First-principles data

unsupported 10-cation-layer (111) slab cleaved from ferroelectric o-Hf₀.₅Zr₀.₅O₂ (Pca21), polar axis along c, alternating Hf and Zr planes, 1 OH⁻ adsorbed on the positive surface and 1 H⁺ on the negative surface per 45 Å² cell; r2SCAN+rVV10 (remark: not checked against measurements); mean cation q_Bader (cation layer 7 from the +P face): 2.67 e; mean cation q_Bader (cation layer 8 from the +P face): 2.67 e; mean cation q_Bader (cation layer 9 from the +P face): 2.68 e; mean cation q_Bader (cation layer 10 from the +P face): 2.65 e